DFT results

At the r²SCAN, with faces that a learned potential relaxed and DFT didn't level, Gd3N2S (P-3m1, #164) (face: (0 0 1)) shows an E_form of a 5 nm particle from MLFF-relaxed slabs not re-relaxed in DFT of -1.770 eV/atom. At the r²SCAN+rVV10, with faces that a learned potential relaxed and DFT didn't level, Sr3Bi2O (Cmcm) shows an E_form of a 5 nm particle from MLFF-relaxed slabs not re-relaxed in DFT of -1.517 eV/atom. According to r²SCAN+rVV10, with faces that a learned potential relaxed and DFT didn't, Cu4SiP8 (I41/a, #88) has an E_form of a 5 nm particle from MLFF-relaxed slabs not re-relaxed in DFT of -0.046 eV/atom. At the r²SCAN, with faces that a learned potential relaxed and DFT didn't level, B2C18O4F12 (P21/c) shows an E_form of a 5 nm particle from MLFF-relaxed slabs not re-relaxed in DFT of -1.076 eV/atom.